rock-salt titanium carbide in Fm-3m; r2SCAN; ΔE_f: -0.98 eV/atom; vs experimental value: formation enthalpy = -184.1 kJ/mol (298.15 K, oxygen bomb calorimetry)
NiVTe2 in P-3m1; r2SCAN+rVV10; ΔE_f: -0.31 eV/atom